DFT results

## cubic La3ScO in Pm-3m, no. 221
LDA results
Poisson's ratio from the Hill-averaged bulk and shear moduli: 0.273
isotropic aggregate V_P: 4.250 km/s
transverse elastic wave velocity in the polycrystal: 2.376 km/s
Debye temperature from elastic constants: 270.3 K

## rhombohedral praseodymium orthochromite (PrCrO3) in R-3c, no. 167
PET-OMat-S (machine-learned potential) results
remark: without LO-TO splitting
highest-frequency Γ mode without LO–TO splitting: 692 cm⁻¹

## trigonal NiAuAl2 in P3m1, no. 156
r2SCAN results
phonon contribution to the basal-plane electrical resistivity at room temperature: 12.15 μΩ·cm
phonon resistivity ρ_ph parallel to c at room temperature: 12.82 μΩ·cm
electron-phonon coupling parameter: 0.417
electronic mean free path at room temperature: 9.288 nm

## trigonal SrMgAu2Si2 in P-3m1, no. 164
r2SCAN results
remark: without LO-TO splitting
highest-frequency Γ mode without LO–TO splitting: 275 cm⁻¹

## triclinic As4O2SeS3 in P1, no. 1
rMGGAC results
hole conductivity effective mass (directional harmonic mean): 0.680 m_e

## CdSiP2 in I-42d, +1.2% uniaxial strain along [110]
HSE06 results
calculated band gap: 1.94 eV
expt.: unstrained CdSiP2 (chalcopyrite, I-42d): band gap = 2.2 eV (0 K)

## Rb2LiZrOF5 in I4mm
PBEsol results
isotropic shear modulus μ (Hill approximation): 17.35 GPa
Young's modulus (Voigt–Reuss–Hill average): 45.18 GPa
elastic stiffness c11: 78.73 GPa
elastic stiffness c12: 17.58 GPa
elastic stiffness c13: 28.36 GPa

## orthorhombic ordered In0.2Al0.8P in Imm2, no. 44
PET-OMat-S (machine-learned potential) results
isotropic shear modulus μ (Hill approximation): 43.44 GPa
Young's modulus (Voigt–Reuss–Hill average): 109.8 GPa
Poisson's ratio from the Hill-averaged bulk and shear moduli: 0.264
Vickers hardness (empirical model): 6.560 GPa
isotropic aggregate V_P: 6.867 km/s
transverse elastic wave velocity in the polycrystal: 3.890 km/s